| compound | case | method | remark | result |
|---|---|---|---|---|
| pristine Cu(111) | Si atom (in Br3Si; bonded to 3 Br, and to 3 Cu of the surface) of reacted SiBr4 (split into Br3Si (on Cu) and Br (on Cu)), coverage 1.14 × 10¹⁴ cm⁻² | PBEsol ΔSCF on r2SCAN+rVV10 geometries | not checked against measurements; other products may be lower | Si 2p3/2 binding energy shift relative to Si bonded to 4 Br in gas-phase SiBr<sub>4</sub>, with the work function of the adsorbate-free surface added -3.23 eV |
| bare (-111) surface of monoclinic ZrO<sub>2</sub> | Si atom (bonded to 3 C and Cl) of intact adsorbed SiMe3Cl, coverage 0.75 × 10¹⁴ cm⁻² | r2SCAN ΔSCF on r2SCAN+rVV10 geometries | not checked against measurements; at best metastable, as a reacted form is lower | Si 2p3/2 photoelectron line shift in binding energy, with Si coordinated to 3 C and one Cl in TMCS vapor set to zero -0.14 eV; initial-state part of the Si 2p3/2 shift (relative to Si bonded to 3 C and Cl in gaseous SiMe3Cl) 0.95 eV; final-state (screening) part of the Si 2p3/2 shift (relative to Si bonded to 3 C and Cl in gaseous SiMe3Cl) -1.09 eV |